Simulation summary

Crystal; Symmetry; System; Functional; Total spin magnetic moment of the cell [μ_B]; max. atomic spin moment ms [μ_B]
rhombohedral BiFeO3; R3c; Be substituting for Fe, 1 in 8; PBEsol; 4; 3.507